First-principles data

Crystal, Symmetry, System, Functional, Remark, Result
cristobalite-like GeSe2, I-42d, carbon substitutional on selenium, r2SCAN+rVV10, -, Bader charge of the C atom in charge state 0 -1.02 e; Bader charge of the C atom in charge state -1 -1.02 e; Bader charge of the C atom in charge state -2 -1.12 e
SiF3I adsorbate on the silicon-terminated (112) face of tetragonal-phase WSi2, -, -, rev-vdW-DF2, -, longest fluorine-silicon bond length in the adsorbate 1.59 Å; Si–I bond length in the adsorbate 2.41 Å
"2nd Si-N scission intermediate (Si nitride model cluster: Si(NHSiH3)2(NH2)-NHSiH3, etching species: OH⁻, solvent: water)", -, "3 further explicit waters, etchant at 1 mol/L, associative path; at this point: adduct", ωB97M-V/SMD//B3LYP-D4, -, Si-N Wiberg bond order (bond to the leaving group) 0.34; partial charge on the central Si from IAO population analysis 1.71 e; IAO partial charge of the leaving nitrogen atom -0.96 e; Wiberg index of the Si–O bond just formed 0.57
surface reaction HCOOH(ads) → HCO(ads) + OH(ads) on CH2CHCH2-covered Rh(111) (3.0 CH2CHCH2 per nm²), -, 1.01 nm² cell, r2SCAN+rVV10//rev-vdW-DF2, the same calculation in rev-vdW-DF2 missed its lab check on clean surfaces' barriers; any barrier to entering the layer is left out; the slab's lower magnetic state isn't used, E_TS − E(gas-phase reactant) -0.59 eV
O-site N in amorphous In-Ga mixed oxide ([In]:[Ga] = 2:1), -, "at an O site originally bonded to Ga at 1.90 Å, In at 2.14 Å, In at 2.20 Å, In at 2.43 Å, Fermi level at the conduction band minimum, against ½N2 and ½O2", DD-PBE0, "a learned potential made the glass; not checked against measurements, and a related check on crystals missed; a single hole may be bound too weakly; one site in one model", "E_form, charge state 0 4.95 eV"
bare α-Al2O3 (0001) substrate, -, "F atom (bonded to W, and to Al of the surface; F-W 2.09 Å, F-surface Al 1.80 Å) of intact adsorbed WF6, coverage 0.73 per nm²", r2SCAN on r2SCAN+rVV10 geometries, "partly dissociated, with a bond stretched by over 18%; at best metastable, as a reacted form is lower; a bond of the surface opens", "ground-state Bader charge of F -0.77 e; QTAIM charge of F in the presence of the core hole, including the hole's charge -0.03 e; adsorbate Bader electron gain in the core-hole state (overstates charge transfer) 0.18"
gas-phase dissociative ionization e⁻ + BCl2(NEtMe) → BCl2 + NEtMe⁺ (rearranged) + 2 e⁻, -, -, r2SCAN-D4//ωB97X-D3(BJ), not checked against measurements, thermodynamic threshold energy at 0 K 10.29 eV
reaction CO* → C* + O* on Al-terminated θ-CuAl2(001) precovered with 10.9 O per nm², -, 1.46 nm² cell, harmonic transition-state theory on RPBE//rev-vdW-DF2, "the layer has a lower arrangement that the search missed; the saddle has no imaginary mode on a rigid slab; the surface itself rearranges; the layer rearranges into a higher form than its reference, and a lower one may exist; may include a further rebuilding of the surface; any barrier to entering the layer is left out; the saddle is mainly another motion than the bond's breaking", "common logarithm of the reaction probability per surface collision from the gas phase at 300 °C, layer blocking not included -8.3"
*Ti(N(CH3)2)2Cl2 + *Al(CH3)2 → *Ti(N(CH3)2)2Cl + *Al(CH3)2Cl on Al3Ti(110) (Al-terminated), -, -, harmonic transition-state theory on optB88-vdW//rev-vdW-DF2, the same calculation in rev-vdW-DF2 missed its lab check on barriers; further bonds break past the saddle, "log10 of the forward rate constant in s⁻¹ at 200 °C, per site at unit coverages 5.8; log10 of the forward rate constant in s⁻¹ at 300 °C, per site at unit coverages 6.9; log10 of the forward rate constant in s⁻¹ at 400 °C, per site at unit coverages 7.7"
GaP, P63mc, extrinsic stacking fault on (0001), PBEsol on r2SCAN geometries, not checked against measurements, fault energy per unit area -66.1 mJ/m²
organosilicate glass (SiCOH) with two methyl groups to three Si (modelled as Si27C18O45H54), -, "one NO molecule, at one cell's lowest site, centred 3.09 Å from the nearest atom of the undisturbed glass, closest contact O to H 2.63 Å, at rest", r2SCAN+rVV10, the glass is a bond-switching model; the search can miss sites where the gas takes an electron or reacts, net charge of the molecule from Bader analysis -0.02 e; on-molecule spin as a fraction of the free-molecule spin (S/S_free) 0.97; internuclear distance of the molecule's bond 1.164 Å; maximum displacement magnitude among the glass matrix atoms 0.17 Å; energy cost of deforming the glass 0.00 eV
gaseous CHFBrI⁺, -, "doublet, rearranged, cation of: bromofluoroiodomethane", ωB97X-D3(BJ), -, C partial atomic charge (Hirshfeld) 0.08 e; H partial atomic charge (Hirshfeld) 0.11 e; F partial atomic charge (Hirshfeld) -0.01 e; Br partial atomic charge (Hirshfeld) 0.28 e; I partial atomic charge (Hirshfeld) 0.53 e; spin population (Hirshfeld) of the carbon atom 0.02
complex formation equilibrium NH3 + [Ru(H2O)6]²⁺ ⇌ [Ru(NH3)(H2O)5]²⁺ + H2O in aqueous medium, -, -, r2SCAN-D4/SMD//B3LYP-D4 with no outer waters, the same calculation in ωB97M-V/SMD missed its lab check; the method's mean absolute error on like measurements is 8.8 log units, common logarithm of the equilibrium binding constant at 25 °C 10.7
bare W(110) versus amorphous SiO2 with 4.1 OH per nm², -, "initial uptake of methoxo(methyl)bis(methylcyclopentadienyl)hafnium after the inhibitor acetic acid (100 Pa; a layer with a one-molecule gap in each cell wherever it stays), precursor at 10 Pa", transition-state theory on optB88-vdW//r2SCAN+rVV10 (no better than guessing on published processes), "r2SCAN+rVV10 missed its lab check on sticking probabilities; first steps on ideal surfaces, not a film's selectivity; one patch of a glass that a learned potential made; the reference surface relaxed to a lower form; the slab has a lower form; this approach missed its lab check on selectivity; uptake on W(110) is rough", log10 uptake rate on W(110) minus log10 uptake rate on SiO2 at 150 °C -25.4
CH2CHCH* + O* -> CH2CCH* + OH* on Cu (111), -, -, harmonic transition-state theory on RPBE//rev-vdW-DF2, -, "log10 of the forward rate constant in s⁻¹ at 200 °C, per site at unit coverages 3.4; log10 of the forward rate constant in s⁻¹ at 300 °C, per site at unit coverages 5.2; log10 of the forward rate constant in s⁻¹ at 400 °C, per site at unit coverages 6.5; log10 of the site-normalized backward rate constant in s⁻¹ at unit coverages, 300 °C 2.4"
one Mo atom on free-standing monolayer h-BN with a single B vacancy whose 3 rim atoms are replaced by O, -, where it lands, r2SCAN+rVV10, -, Bader charge of Mo 0.08 e; local magnetic moment on the Mo atom from Hirshfeld partitioning 5.66 μB; net spin moment 6 μB; shortest molybdenum–oxygen distance 2.96 Å
"magnesium-doped ZrO2 in the polar Pca2_1 phase, Mg on 3.12% of cation sites with compensating V_O on 1.56% of O sites", -, "clamped to the polar phase's (001) plane at -2% biaxial strain, in its own lowest orientation, one quasi-random Zr31MgO63 cell", r²SCAN, not checked against measurements, "pseudocubic lattice parameter, shortest axis 4.969 Å; intermediate edge length of the pseudocubic cell 5.171 Å; longest pseudocubic lattice parameter 5.299 Å"
decomposition of the PH adsorbate to H and P adatoms on cobalt (0001), -, -, rev-vdW-DF2, not checked against measurements, "reaction energy E_rxn, non-interacting separate adsorbates -0.56 eV"
SiCl3N(C(CH3)(NCH3))(CH3) adsorbed on Ru/Si-terminated CsCl-type RuSi(110), -, -, rev-vdW-DF2, "an adsorbed state has a lower form, perhaps behind a barrier; a lower, chelated state may have been missed", "shortest interfacial N–Ru bond, adsorbate N to surface Ru 2.25 Å; longest carbon-nitrogen bond length in the adsorbate 1.48 Å; internal C-C bond length of the adsorbate 1.49 Å; N–Si bond length in the adsorbate 1.73 Å; longest silicon-chlorine bond length in the adsorbate 2.05 Å"
diamond cubic Si, Fd-3m, "complex of an iron interstitial defect and substitutional boron, charge 0, spin 3/2, about C3v symmetry, nucleus: Si with 4 Si at 2.35 to 2.36 Å, 4.54 Å from the atom with the most spin, mean of 3 alike", HSE, the isotropic part lacks core polarization, Si-29 contact hyperfine constant -2.49 MHz; ²⁹Si anisotropic hyperfine parameter b (with A∥ = a + 2b) -0.30 MHz
Pb2ZrTiO6, R3m, aluminum substitutional on zirconium, DD-RSH-CAM, -, "d_min(Al–O), q = +2 1.73 Å; displacement of Al from the lattice site in charge state +2 0.72 Å; d_min(Al–O), q = -1 1.82 Å; displacement of Al from the lattice site in charge state -1 0.26 Å"
Σ29 (730)[001] symmetric tilt grain boundary in rock-salt TiN, -, -, r²SCAN, not checked against measurements, work of separation relative to the crystal's relaxed free surfaces 2.38 J/m^2; ideal brittle fracture energy of the perfect lattice on the GB planes 4.36 J/m^2
bilayer of α-In2Se3 (fourfold side down) on α-In2Se3 (fourfold side up) in AcBbA BaAcB stacking, -, "sites lettered from the bottom, anions in capitals", rev-vdW-DF2, not checked against measurements, in-plane rigid-layer mode frequency 10.7 1/cm; interlayer breathing mode frequency in the rigid-layer approximation 21.5 1/cm
bare Ru(0001), -, "reaction [C3H9OSi]* + Hf(NMe2)4 → NMe2* + [C3H9OSi]Hf(NMe2)3* (Hf(NMe2)4 = tetrakis(dimethylamido)hafnium) at a full inhibitor layer of methoxytrimethylsilane (bound by SiMe3(OMe) → SiC4H11O* + ½ H2; 2.5 per nm²), 1.57 nm² cell", r2SCAN+rVV10, "not checked against measurements; from a constrained structure, not a true saddle", E_TS − E(separated reactants) 0.45 eV; activation energy from the adsorbed state 1.19 eV
4H-SiC, -, "chromium substitutional on carbon, 4H polytype, quasi-cubic (k) C site, charge +1, 3 unpaired electrons, Cr relaxed off the site, like an interstitial beside a vacancy, no free-carrier scattering, 1e20 defects/cm³", HSE06 (partly with r2SCAN force constants) + T-matrix and Boltzmann transport, "the same calculation in r2SCAN missed its lab check on dopants that give free carriers; the defect's scattering is probably a little low; leaves out scattering by the defect's spin or reorientation; from a small supercell, whose images affect the defect strongly", average phonon-defect scattering rate at 2 THz 0.67 ns⁻¹; average phonon-defect scattering rate at 3 THz 5.7 ns⁻¹; average phonon-defect scattering rate at 4 THz 86 ns⁻¹; average phonon-defect scattering rate at 6 THz 150 ns⁻¹; average phonon-defect scattering rate at 8 THz 230 ns⁻¹; average phonon-defect scattering rate at 12 THz 170 ns⁻¹
nitrogen diffusion from below toward the Mo(111) surface, -, "1.9 N atoms/nm², from its most stable site 2.15 to 4.3 Å deep to that up to 2.15 Å deep", RPBE on rescaled rev-vdW-DF2 geometries, -, overall barrier height excluding zero-point energy 1.10 eV
a free-standing (010) film of 6 cation layers cut from polar orthorhombic (Pca21) Hf0.5Zr0.5O2, -, "polar axis c, Hf and Zr in alternate planes, with 1 H2O taken up on each face per 27 Å² cell", HSE06 on r2SCAN+rVV10 geometries, not checked against measurements; sensitive to the arrangement of H, "abs(E_vac(top face) − E_vac(bottom face)) 0.01 eV; Δ(E_vac − E_VBM) relative to the bare film (bulk VBM, mean of the two faces) -0.81 eV"
"model native oxide of Cu: Cu2O(100), bridging OH coverage 5.6 per nm²", -, "reaction Hf(NMe2)4 → Hf(NMe2)3* + NMe2* (Hf(NMe2)4 = tetrakis(dimethylamido)hafnium) at a full inhibitor layer of ethanol (bound by EtOH + OH* → C2H5O* + H2O; 5.6 per nm²), less one molecule per cell,, 1.43 nm² cell", HSE06-D3(BJ)//r2SCAN+rVV10, not checked against measurements; an unconfirmed saddle, E_TS − E(separated reactants) 1.57 eV; activation energy from the adsorbed state 2.30 eV
Rh_W defect in a free-standing 2H-WS2 monolayer, -, -, r2SCAN+rVV10, "a lower bound, as the guest's own compounds aren't counted; not checked against measurements", "neutral defect formation energy (W-rich, Rh from fcc Rh) 3.79 eV; neutral defect formation energy (S-rich, Rh from fcc Rh) 1.24 eV"
a free-standing (011) film of 8 cation layers cut from polar orthorhombic (Pca21) ZrO2, -, "polar axis c, with 1 × (O replaced by N on the positive face and O replaced by F on the negative face) per 38 Å² cell", r2SCAN+rVV10, "not checked against measurements; rough, as the bare film leaves this phase", "energy change from the bare film (per pair of charges put on the faces, taking up HF and NH3 and giving off H2O, negative if favorable) 1.824 eV"
non-crystalline Ta2O5 with 4.7 surface OH groups per square nanometer, -, "reaction C4H12NSi* + H2 → C4H13NSi + H* at a full inhibitor layer of bis(dimethylamino)dimethylsilane (bound by SiMe2(NMe2)2 + H* → SiC4H12N* + C2H7N; 3.1 per nm²), 1.27 nm² cell, gas at 10 Pa", transition-state theory on optB88-vdW//r2SCAN+rVV10, "r2SCAN+rVV10 missed its lab check on layers' densities and losses; from a constrained structure, not a true saddle; one patch of a glass that a learned potential made; the loss may only thin the layer; the slab has a lower form; with estimated vibrations", "log10 of the net rate per site in s⁻¹ at 150 °C, ignoring competing reactions -27.0; log10 of the net rate per site in s⁻¹ at 250 °C, ignoring competing reactions -21.1; log10 of the net rate per site in s⁻¹ at 350 °C, ignoring competing reactions -17.1; log10 of the net rate per site in s⁻¹ at 450 °C, ignoring competing reactions -14.1"
amorphous AlF3, -, "reaction Al* + 3 F* + 2 SiI4(g) → Al vacancy + AlFI2(g) + 2 SiFI3(g) at a top Al atom (originally bonded to 5 F), 1.39 nm² cell", r2SCAN+rVV10, this method missed its lab check on which materials etch; one site of one small amorphous model, ΔE_overall per atom removed 3.89 eV